Calculated properties

AM05 predicts that the (100) surface of NbSiSb [P4/nmm] (7.3 Å film) has a density of states within about 0.2 eV of the Fermi energy of 0.647 states/eV per atom.
AM05 predicts that the (112̄0) surface plane of Mg₂PtSn [P6₃/mmc] (11.5-Å-thick slab) (remark: doubtful) has a density of states within about 0.2 eV of the Fermi energy of 0.273 states/eV per atom.
DFT (LDA) predicts that a film, in (001) orientation, of Nb₂Ru (about 10 Å thick, with tantalum in place of the outermost niobium) has a density of states within about 0.2 eV of the Fermi energy of 1.394 states/eV per atom.
DFT-HSE06 predicts that a film, in (001) orientation, of Sc₅Si₂Te₂ (slab thickness of about 11 Å, indexed in the ordered cell, Sc atoms nearest the surface replaced with Ga) has a density of states within about 0.2 eV of the Fermi energy of 0.547 states/eV per atom.